formula	space group	case	theory	remark	result	experimental value
monoclinic LiAu7O4	C2/m	-	PBE+D4	-	directional harmonic mean hole mass ⟨1/mh*⟩⁻¹ 0.249 m₀	-
trirutile-type magnesium ditantalate	-	under 8 GPa	DFT-PBEsol	-	directional harmonic mean hole mass ⟨1/mh*⟩⁻¹ 1.863 m₀	-
hexagonal MoSSe	P-6m2	-	GFN1-xTB (tight binding)	doubtful: it relaxed to a cell whose proportions differ from the given one's by over 8%	directional harmonic mean hole mass ⟨1/mh*⟩⁻¹ 1.462 m₀	-
zinc-blende GaP	F-43m	-	DFT (LDA)	-	directional harmonic mean hole mass ⟨1/mh*⟩⁻¹ 0.198 m₀	hole mass 0.5 m_e (mean value)
CsKMnF4	I4mm	-	PBEsol+U	-	directional harmonic mean hole mass ⟨1/mh*⟩⁻¹ 1.125 m₀; largest atomic spin magnetic moment 4.657 μ_B	-
tetragonal LaYAl2O6	I-42m	-	DFT-PBE	-	directional harmonic mean hole mass ⟨1/mh*⟩⁻¹ 1.082 m₀	-
MgGaAlO4	Imma	+1.5% biaxial strain in the (001) plane	DFT-PBEsol	-	directional harmonic mean hole mass ⟨1/mh*⟩⁻¹ 1.553 m₀; strain energy per atom 2.790 meV per atom; direction-averaged in-plane stress σip (positive for tension) 3.182 GPa	-
trigonal Ca2BiCl	P3m1	-	GLLB-SC	doubtful	directional harmonic mean hole mass ⟨1/mh*⟩⁻¹ 0.644 m₀	-
monoclinic AuBiTe2O8	P2	-	DFT-PBEsol	doubtful: the cell's symmetry or starting geometry may have kept it from a lower structure	directional harmonic mean hole mass ⟨1/mh*⟩⁻¹ 2.380 m₀	-
rhombohedral AlBN2	R3m	(0001) in-plane biaxial strain of -1%	DFT-r2SCAN	doubtful	directional harmonic mean hole mass ⟨1/mh*⟩⁻¹ 0.682 m₀	-
Cd4S3Se	Pm	-	DFT-PBEsol	-	directional harmonic mean hole mass ⟨1/mh*⟩⁻¹ 0.264 m₀	-
trigonal GeTiO4	P312	using the GeSiO4 cell parameters	DFT-r2SCAN	-	directional harmonic mean hole mass ⟨1/mh*⟩⁻¹ 2.502 m₀	-
monoclinic Ge4SSe3	Pm	(001) in-plane biaxial strain of +1%	GLLB-SC	-	directional harmonic mean hole mass ⟨1/mh*⟩⁻¹ 0.534 m₀	-
monoclinic CdMnS2	C2/m	-	DFT-PBE	-	directional harmonic mean hole mass ⟨1/mh*⟩⁻¹ 0.518 m₀; largest atomic spin magnetic moment 4.240 μ_B	-
zinc-blende GaAs	F-43m	-	DFT-r2SCAN	-	directional harmonic mean hole mass ⟨1/mh*⟩⁻¹ 0.116 m₀	hole mass 0.45 m_e (valence band mass)
rhombohedral Pb3CdSe2Te2	R3m	applied [11-20]–[1-100] shear of +1.5%	DFT-PBE	-	directional harmonic mean hole mass ⟨1/mh*⟩⁻¹ 0.330 m₀; strain energy per atom 0.336 meV per atom; stress in shear 0.240 GPa	-